We ran DFT (r2SCAN) on Hf2Ge (I4/mcm) and found that its unscreened free-electron (Drude) plasma energy is 3.82 eV, its lowest bare plasma energy over all polarisations is 2.87 eV, its opaque-surface solar absorptance α_sol is 48 %, its light transmittance τv of a 10 nm layer is 29 % and its ⟨ε2^inter⟩ (800–2500 nm) is 22.

When Y2Cu7Ga3 (P2/m) is calculated with DFT (r2SCAN), the unscreened free-electron (Drude) plasma energy is 5.23 eV, the lowest bare plasma energy over all polarisations is 4.73 eV, the lowest plasmon energy is 13.86 eV, the −Re(ε)/Im(ε) at a wavelength of 633 nm is 0.91, the opaque-surface solar absorptance α_sol is 34 % and the light transmittance τv of a 10 nm layer is 45 %.

We ran DFT (r2SCAN) on tetragonal Pd6SnTeS (I4mm) and found that its unscreened free-electron (Drude) plasma energy is 3.41 eV, its lowest bare plasma energy over all polarisations is 2.33 eV, its lowest plasmon energy is 13.67 eV, its −Re(ε)/Im(ε) at a wavelength of 633 nm is 0.48, its opaque-surface solar absorptance α_sol is 38 % and its light transmittance τv of a 10 nm layer is 26 %.

When orthorhombic Ca2NiRhSn4 (Amm2) is calculated with DFT (r2SCAN), the unscreened free-electron (Drude) plasma energy is 4.32 eV, the lowest bare plasma energy over all polarisations is 3.82 eV, the lowest plasmon energy is 13.51 eV, the opaque-surface solar absorptance α_sol is 46 %, the light transmittance τv of a 10 nm layer is 30 % and the width of the photon-energy range with hyperbolic dispersion is 0.00 eV.

When orthorhombic IrAg2Zn8 (Immm) is calculated with DFT (r2SCAN), the unscreened free-electron (Drude) plasma energy is 5.82 eV, the lowest bare plasma energy over all polarisations is 4.66 eV, the lowest plasmon energy is 12.95 eV, the −Re(ε)/Im(ε) at a wavelength of 633 nm is 0.31, the opaque-surface solar absorptance α_sol is 35 % and the light transmittance τv of a 10 nm layer is 24 %.

When tetragonal La4Ga2O (I4/mmm) is calculated with DFT (r2SCAN), the unscreened free-electron (Drude) plasma energy is 2.32 eV, the lowest bare plasma energy over all polarisations is 2.14 eV, the lowest plasmon energy is 11.18 eV, the opaque-surface solar absorptance α_sol is 46 %, the light transmittance τv of a 10 nm layer is 29 % and the width of the photon-energy range with hyperbolic dispersion is 0.00 eV.

When Pt12GaSn3 (P4/mmm) is calculated with DFT (r2SCAN), the unscreened free-electron (Drude) plasma energy is 2.09 eV, the lowest bare plasma energy over all polarisations is 1.42 eV, the lowest plasmon energy is 22.48 eV, the opaque-surface solar absorptance α_sol is 42 %, the light transmittance τv of a 10 nm layer is 10 % and the width of the photon-energy range with hyperbolic dispersion is 0.00 eV.

When Nb2V3Ga (P63/mmc) is calculated with DFT (r2SCAN), the unscreened free-electron (Drude) plasma energy is 3.72 eV, the lowest plasmon energy is 19.73 eV, the −Re(ε)/Im(ε) at a wavelength of 633 nm is 0.08, the opaque-surface solar absorptance α_sol is 37 %, the light transmittance τv of a 10 nm layer is 18 % and the width of the photon-energy range with hyperbolic dispersion is 0.00 eV.